Computed values

- SiMe3(NHSiMe3) adsorbed on bare monoclinic HfO2(-111), coverage 0.76 per nm², reacted: split into SiC3H9 (on O) and SiC3H10N (on Hf), 1 Si-N bond opened: rev-vdW-DF2//r2SCAN+rVV10 (remark: not checked against measurements; other products may be lower) reactive adsorption energy from the gas (negative if exothermic) -1.96 eV